compound  case  functional  remark  Zn 1s BE shift (initial state only) vs. mean Zn BE of the defect-free film [eV]  initial-state ΔBE(Zn 1s) vs. the same atom without the defect [eV]
amorphous Ga-Zn oxide (Ga:Zn = 1:1)  Zn atom (bonded to 4 O; 2.38 Å from the defect) at an O vacancy (charge +2; the missing O was bonded to 2 Ga and 2 Zn; nearest metals Ga at 2.2 Å, Zn at 2.4 Å, Zn at 2.5 Å, Ga at 2.6 Å and Ga at 3.2 Å)  r²SCAN  not checked against measurements; a learned potential made the glass; without the cell's charged background, about 0.2 eV higher per unit of positive charge; with the core hole its sign may differ  0.56  0.37
amorphous indium zinc oxide with an atomic In:Zn ratio of 2:1  Zn atom (neighbours O at 1.89, 2.06 and 2.08 Å; H at 1.74 Å; nearest metal Zn at 2.94 Å; 1.74 Å from the defect) at an O vacancy holding two H (charge +2; as one H on metal and a hydroxyl; the missing O was bonded to 1 In and 2 Zn; nearest metals Zn at 1.7 Å, In at 2.1 Å, Zn at 2.5 Å, In at 3.4 Å and In at 3.5 Å)  r²SCAN  not checked against measurements; a learned potential made the glass; without the cell's charged background, about 0.2 eV higher per unit of positive charge; with the core hole its sign may differ  1.12  0.87
amorphous gallium zinc oxide with an atomic Ga:Zn ratio of 1:5  Zn atom (neighbours O at 1.91, 2.01 and 2.13 Å; H at 1.63 Å; nearest metal Zn at 2.69 Å; 1.63 Å from the defect) at an O vacancy holding one H (charge -1; as H on metal; the missing O was bonded to 1 Ga and 2 Zn; nearest metals Ga at 1.5 Å, Zn at 1.5 Å, Zn at 1.9 Å, Zn at 3.1 Å and Zn at 3.2 Å)  r²SCAN  not checked against measurements; a learned potential made the glass; it may ionize in a larger cell; metals trap two of the electrons, and in HSE06 such forms are almost never as stable as charge +1; without the cell's charged background, about 0.2 eV higher per unit of positive charge; with the core hole its sign may differ  0.21  0.36
amorphous In-Ga-Zn oxide (In:Ga:Zn = 1:3:6)  Zn atom (bonded to 4 O; 3.85 Å from the defect) at an O vacancy (charge 0; the missing O was bonded to 1 Ga and 3 Zn; nearest metals Zn at 1.5 Å, Ga at 1.6 Å, Zn at 2.0 Å, Zn at 2.7 Å and Zn at 3.5 Å)  r²SCAN  not checked against measurements; a learned potential made the glass; with the core hole its sign may differ  0.19  0.26
amorphous mixed oxide of indium, gallium and zinc in the atomic proportions 2:1:3  Zn atom (bonded to 4 O; 3.65 Å from the defect) at interstitial H (charge -1; as H on metal; nearest metals Zn at 1.7 Å, Ga at 1.8 Å, In at 2.6 Å, Ga at 3.0 Å and Zn at 3.0 Å)  r²SCAN  not checked against measurements; a learned potential made the glass; usually not the lowest form at this charge; without the cell's charged background, about 0.2 eV higher per unit of positive charge; with the core hole its sign may differ  0.14  0.00
amorphous In-Ga-Zn oxide (In:Ga:Zn = 1:1:4)  Zn atom (bonded to 4 O; 1.83 Å from the defect) at an O vacancy (charge +2; the missing O was bonded to 1 In and 3 Zn; nearest metals Zn at 1.8 Å, Zn at 2.0 Å, Zn at 2.2 Å, In at 2.4 Å and Ga at 3.5 Å)  r²SCAN  not checked against measurements; a learned potential made the glass; without the cell's charged background, about 0.2 eV higher per unit of positive charge; with the core hole its sign may differ  0.45  -0.09
amorphous indium zinc oxide with an atomic In:Zn ratio of 1:5  Zn atom (bonded to 4 O; 3.01 Å from the defect) at interstitial H (charge -1; as a hydroxyl; nearest metals Zn at 2.4 Å, Zn at 2.4 Å, Zn at 2.6 Å, Zn at 2.8 Å and In at 2.9 Å)  r²SCAN  not checked against measurements; a learned potential made the glass; it may ionize in a larger cell; metals trap two of the electrons, and in HSE06 such forms are almost never as stable as charge +1; without the cell's charged background, about 0.2 eV higher per unit of positive charge; with the core hole its sign may differ  0.02  0.00
amorphous indium zinc oxide with an atomic In:Zn ratio of 1:2  Zn atom (bonded to 5 O; to 6 O without the defect; 2.29 Å from the defect) at an O vacancy with one H 2.9 Å away (charge -1; as H on metal; the missing O was bonded to 4 Zn; the metals nearest to the vacant site are Zn at 1.5 Å, Zn at 1.6 Å, Zn at 1.8 Å, Zn at 2.3 Å and Zn at 3.2 Å)  r²SCAN  not checked against measurements; a learned potential made the glass; it may ionize in a larger cell; metals trap two of the electrons, and in HSE06 such forms are almost never as stable as charge +1; without the cell's charged background, about 0.2 eV higher per unit of positive charge; with the core hole its sign may differ  0.10  0.14
amorphous indium zinc oxide with an atomic In:Zn ratio of 1:3  Zn atom (with a share of the trapped electrons; neighbours O at 1.97, 2.19 and 2.20 Å; nearest metal Zn at 2.45 Å; 2.84 Å from the defect) at interstitial H (charge -1; as a hydroxyl; nearest metals Zn at 2.5 Å, Zn at 2.6 Å, Zn at 2.7 Å, Zn at 2.7 Å and Zn at 2.8 Å)  r²SCAN  not checked against measurements; a learned potential made the glass; it may ionize in a larger cell; metals trap two of the electrons, and in HSE06 such forms are almost never as stable as charge +1; includes a lasting rearrangement of the glass; without the cell's charged background, about 0.2 eV higher per unit of positive charge; with the core hole its sign may differ  1.15  0.23
amorphous gallium zinc oxide with an atomic Ga:Zn ratio of 1:2  Zn atom (bonded to 4 O; 2.73 Å from the defect) at an O vacancy (charge +2; the missing O was bonded to 3 Zn; nearest metals Zn at 2.1 Å, Zn at 2.7 Å, Zn at 2.7 Å, Ga at 3.2 Å and Zn at 3.3 Å)  r²SCAN  not checked against measurements; a learned potential made the glass; includes a lasting rearrangement of the glass; without the cell's charged background, about 0.2 eV higher per unit of positive charge; with the core hole its sign may differ  0.35  0.10